1. LaScNi2Sn2 (P-3m1): r²SCAN+SOC electronic DOS in a window of about ±0.2 eV centered on the Fermi energy 0.434 states/eV per atom
2. ordered Mg0.5Cd0.5S0.75Se0.25 (P3m1), S-site I (I_S) (site 2 of 3), 1 in 12: r²SCAN energy of substitution 2.39 eV
3. ordered NbWSe3.5Te0.5 (P1), Se-site S (S_Se) (site 3 of 7), 1 in 14: MACE-MPA-0 (machine-learned potential) (remark: doubtful: it includes the strain energy of another functional's geometry) energy of substitution -0.24 eV
4. HfZr2SSe3Te2 (Cm): optB88-vdW electronic DOS in a window of about ±0.4 eV centered on the Fermi energy 0.171 states/eV per atom
5. Ti2ZrMoC4(11-20) surface (R3m), 6.2 Å film: HSE06 computed band gap 0.00 eV
6. AgHS (Aem2), 2D sheet, 2 layers: HISS computed lowest direct bandgap 3.346 eV, mh* (harmonic average over directions) 0.406 m_0
7. Tl3BS3 (P2_1/m), B-site Co (Co_B), 1 in 4: rVV10 energy of substitution 1.57 eV
8. Hf3Nb3TiC7 (Cm), neutral C vacancy (site 2 of 7), 42-atom cell, from the pure elements: r²SCAN ΔEf -0.03 eV
9. ordered Y3GeSe1.5S0.5 (P-1), neutral Y vacancy (V_Y) (next to 3 Ge and 3 Se), 36-atom cell: PBEsol electronic DOS in a window of about ±0.4 eV centered on the Fermi energy 0.303 states/eV per atom
10. VCdI4 (C2/m): rVV10 CBM effective mass 0.45 m_0
11. Pb6SnSe4Te3 (Cm), neutral Se on the Pb site (Se_Pb) (site 4 of 6), 42-atom cell: AM05 (remark: doubtful: the moment doesn't fit the electron count, so bands are partly filled on this k-mesh) net spin magnetisation per cell 1.479 μB, maximum local spin moment 0.363 μB
12. Ba8Te4PS15 (Cm): BEEF-vdW computed gap between the highest occupied and lowest unoccupied levels 0.263 eV
13. WSnS4 (Pmmn), sheet, 3 layers: HSE06 computed band gap 0.00 eV
14. ordered Cd0.5Hg0.5Se0.5Te0.5 (R3m), neutral Hg on the Cd site (Hg_Cd), 28-atom cell: mBEEF computed gap between the highest occupied and lowest unoccupied levels 0.000 eV
15. ordered ZrI2Br0.75Cl0.25 (Cm): rev-vdW-DF2 V/N 35.4 Å^3/atom
16. Na2H6N4C4O5F (Cm), middle pair: r²SCAN (remark: doubtful: it includes the strain energy of another functional's geometry) pair association energy (negative favors association) -0.588 eV